DFT results

1. tetragonal SrMg4 [I4/m, tetragonal]: DFT (r2SCAN) density of states N(E) averaged over approximately E_F ± 0.2 eV 0.438 states/eV per atom
2. InAl5Sb2As4 [Pm]: PET-MAD-S 1.6 (machine-learned potential) V/N 25.9 Å^3/atom
3. monoclinic Cu2ZnIn2Se2S3 [Cm, monoclinic]: DFT-PBEsol bulk modulus B 70 GPa
4. CuSnSb [F-43m], (110) surface, 9.1 Å film: r2SCAN+SOC surface energy σ 0.45 J/m^2
5. (100)-oriented tetragonal CaPtGeSi2 surface [I4mm, tetragonal], 8.5 Å thick: r2SCAN+SOC surface energy σ 0.92 J/m^2
6. (100)-oriented monoclinic In3BiSe surface [P21/m, monoclinic], 13.0 Å thick: DFT (r2SCAN) surface energy σ 0.45 J/m^2
7. orthorhombic TbIr2B2 [Fddd, orthorhombic]: PBEsol+SOC magnetic moment 1.15 Bohr magnetons per atom
8. monoclinic Mg2RhAl4Ge2 [C2/m, monoclinic], neutral germanium vacancy, 36-atom supercell, referenced to the pure elements: hybrid DFT (HSE06) (remark: doubtful: it includes the strain energy of another functional's geometry) formation enthalpy 1.79 eV
9. A15 Ti3Ir [Pm-3n, cubic], substitutional niobium impurity at the titanium site, 1 out of 24: DFT (r2SCAN) density of states N(E) averaged over approximately E_F ± 0.4 eV 1.179 states/eV per atom
10. stannite copper zinc tin selenide, substitutional carbon impurity at the selenium site, 1 out of 16: r2SCAN+rVV10 substitutional energy 3.95 eV
11. Ag3PS4 [Pmn21], Sn substituting for Ag (site 1 of 2), 1 in 12: r2SCAN+D3(BJ) substitutional energy 0.94 eV
12. (101)-oriented tetragonal Ti5Sb3 surface [I4/mcm, tetragonal], 9.6 Å thick: hybrid DFT (HSE06) density of states N(E) averaged over approximately E_F ± 0.2 eV 0.498 states/eV per atom